{"formula": "NaH (sodium hydride)", "sg": "Fm3̄m, no. 225", "case": "biaxial ε∥ = -0.75%, (001) plane", "xc": "PET-OMAD-S (machine-learned potential)", "strain energy Es [meV/atom]": 0.255, "direction-averaged in-plane stress σip (positive for tension) [GPa]": -0.397}
{"formula": "Ta₃Co₈Al", "sg": "R3m, no. 160", "xc": "TPSS", "magnetic moment per atom [μ_B/atom]": 0.31}
{"formula": "Ti₂VCu₃", "sg": "P3m1, no. 156", "case": "external pressure of 2 GPa", "xc": "PET-MAD-S 1.6 (machine-learned potential)", "cell volume per atom [Å3/atom]": 13.4}
{"formula": "BaPbTi₂S₆", "sg": "P4/mmm, no. 123", "xc": "PET-OMat-S (machine-learned potential)", "remark": "without LO-TO splitting", "highest phonon wavenumber at q = 0 (without LO–TO splitting) [cm^-1]": 377}
{"formula": "ordered In₀.₇₅Al₀.₂₅N", "sg": "C2/m, no. 12", "case": "uniaxially strained by +1% along [001]", "xc": "DFT (PBEsol)", "lattice parameter a [Å]": 10.11, "b lattice parameter [Å]": 4.535, "unit-cell parameter c [Å]": 9.116, "ρ [g/cm^3]": 7.629, "mean nearest-neighbor separation [Å]": 2.165, "shortest Al nearest-neighbour distance [Å]": 2.076}
{"formula": "BaSrHfZrO₆", "sg": "Pmmm, no. 47", "xc": "DFT (r2SCAN)", "remark": "doubtful: it includes the strain energy of another functional's geometry", "formation enthalpy [eV per atom]": -3.66}
{"formula": "ZrTi₄V₂N₇", "sg": "R3m, no. 160", "case": "biaxial ε∥ = +2%, (0001) plane", "xc": "GFN1-xTB (tight binding)", "strain energy Es [meV/atom]": 11.60, "direction-averaged in-plane stress σip (positive for tension) [GPa]": 9.161}
{"formula": "W₂MoO₉", "sg": "P3̄m1, no. 164", "case": "uniaxially strained by +0.8% along [0001]", "xc": "DFT (PBEsol)", "remark": "doubtful: the gap is so narrow that the bands may be inverted", "directional harmonic mean hole mass ⟨1/mh*⟩⁻¹ [m_e]": 1.685}
{"formula": "MnFePt₆", "sg": "P4/mmm, no. 123", "xc": "DFT (PBEsol)", "formation enthalpy [eV per atom]": -0.25}
{"formula": "MoAg", "sg": "Pm3̄m, no. 221", "xc": "DFT (r2SCAN)", "formation enthalpy [eV per atom]": 1.05}
{"formula": "B2 ScAl", "sg": "Pm-3m", "xc": "DFT (r2SCAN)", "elastic tensor component C44 [GPa]": 99.06, "ν (Hill average)": 0.261}
{"formula": "LiBS₂ (lithium metathioborate)", "sg": "R3m, no. 160", "xc": "PBE+D3(BJ)", "lowest zone-center optical phonon frequency (negative if imaginary) [cm^-1]": 129.3}
{"formula": "WMoO4", "sg": "Cm", "xc": "DFT (LDA)", "directional harmonic mean hole mass ⟨1/mh*⟩⁻¹ [m_e]": 0.462}
{"formula": "PtPd4CoSi3", "sg": "Pm", "case": "+2.25% shear strain between [001] and [010]", "xc": "MACE-MPA-0 (machine-learned potential)", "strain energy Es [meV/atom]": 1.624, "shear stress τ [GPa]": 1.633}
{"formula": "Ta₃Nb₂VN₆", "sg": "P3, no. 143", "xc": "r2SCAN+SOC", "remark": "doubtful: it includes the strain energy of another functional's geometry", "formation enthalpy [eV per atom]": -1.30}
{"formula": "HfTiCo₃GeSi₃", "sg": "Pm, no. 6", "xc": "DFT (PBEsol)", "DOS within ~0.2 eV of EF [states/eV per atom]": 0.628}